Calculated properties

Formula, Symmetry, Functional, Remark, Result
Ca1 Ge1 Mg1, "F-43m, #216", r2SCAN+D3(BJ), doubtful: it includes the strain energy of another functional's geometry, ΔE_f -0.58 eV/atom
Ca1 Te6 Zn5, "P-31m, #162", HSE06 hybrid DFT, -, D(E) averaged from about 0.4 eV below to about 0.4 eV above E_F 0.300 states/eV per atom; highest Γ-point phonon frequency of the simulation cell 224.7 cm⁻¹